{"compound": "LaAlO3 in the amorphous state", "system": "reaction La-O + H2 → La-H + H-O of one molecule with one La-O bond, product configuration, at one 2.4 Å La–O bond chosen for a low transition state, attacked La bonded to 7 O, leaving O bonded to 1 Al and 2 La at 102° and 125° to it", "method": "r²SCAN+rVV10", "remark": "a learned potential made the glass; other bonds change too", "net Bader charge of the lanthanum atom under attack [e]": 2.15, "Bader charge on the leaving O atom [e]": -1.46, "atoms-in-molecules (AIM) net charge of the molecule's attacking hydrogen [e]": -0.59, "Bader charge q(H) of the transferred atom [e]": 0.57}